DFT results

Q: What does PBEsol give for a gallium-for-aluminum substitution (Ga_Al) (site 6 of 7) in monoclinic InAl7P2As6 (Pm) (1 in 14)?
A: The calculated widest gap in the density of states around E_F is 1.303 eV and the calculated HOMO-LUMO gap is 1.303 eV.

Q: What does r²SCAN give for the (010) surface plane of monoclinic NbRh (P21/m) (6.8 Å film)?
A: The surface energy per unit area is 2.49 J m⁻².

Task: estimate the r2SCAN+rVV10 result for Sn substituting for Al (site 4 of 4) in WMoPtAl9 (P312) (1 in 27) (remark: doubtful: it includes the strain energy of another functional's geometry).
Answer: energy of substitution 1.22 eV

Task: estimate the optB88-vdW result for an aluminum-for-germanium substitution (Al_Ge) in rhombohedral BaSrPtGe (R3m) (1 in 7).
Answer: density of states within about 0.4 eV of the Fermi energy 0.796 states/eV per atom

Task: estimate the HSEsol result for a neutral Zn vacancy (site 2 of 2) in BaSrZn2 (R3m) (28-atom cell).
Answer: density of states within about 0.4 eV of the Fermi energy 0.810 states/eV per atom

Task: estimate the HSE06 result for cubic Rb2PdH6 (Fm-3m).
Answer: calculated widest gap in the density of states around E_F 4.498 eV and calculated HOMO-LUMO gap 4.498 eV

Q: What does r²SCAN give for tetragonal calcium difluoride (CaF2) (P42/mnm)?
A: The C44 is 25.57 GPa and the Poisson's ratio (Hill) is 0.353.
In the lab, CaF2 (Fm-3m) shows a Poisson's ratio of 0.28 (polycrystal, hot forged).

Task: estimate the PET-OMAD-S (machine-learned potential) result for a neutral Ir interstitial in BaIrPdIn2 (P4/nmm) (30-atom cell, from the pure elements).
Answer: E_f 1.26 eV

Q: What does r²SCAN give for a neutral V vacancy (site 2 of 3) in Ti5V3C4 (Cm) (36-atom cell, from the pure elements)?
A: The E_f is 4.46 eV.

Q: What does PET-MAD-S 1.6 (machine-learned potential) give for a lead-for-aluminum substitution (Pb_Al) (site 2 of 2) in orthorhombic InAl4Te7 (Pmn21) (1 in 16)?
A: The energy of substitution is 0.21 eV.

Task: estimate the PBEsol+SOC result for a film, in (110) orientation, of lanthanum monoantimonide (LaSb) (about 15 Å thick, with Lu for the outermost La).
Answer: vacuum work function 4.09 eV

Task: estimate the HSE06 result for the (110) surface plane of tetragonal YAg8 (I4/mmm) (6.2 Å film).
Answer: density of states within about 0.2 eV of the Fermi energy 0.321 states/eV per atom

Task: estimate the BEEF-vdW result for the (100) surface plane of CrB-type tantalum monoboride (6.5 Å film).
Answer: vacuum work function 4.51 eV
When TaB (Cmcm) is measured, the work function is 2.9 eV.

Q: What does PBEsol give for a neutral palladium antisite on the zinc site (Pd_Zn) (next to 2 Pd and 10 Zn) in cubic PdZn7 (Fm-3m) (32-atom cell)?
A: The density of states within about 0.4 eV of the Fermi energy is 0.229 states/eV per atom.

Task: estimate the BLYP result for a (001) film of SrS (about 15 Å thick, with Cd for the outermost Sr).
Answer: electron affinity χ 5.38 eV

Q: What does r2SCAN+SOC give for TaPd2Cu (I4/mmm)?
A: The heat of formation is -0.32 eV/atom.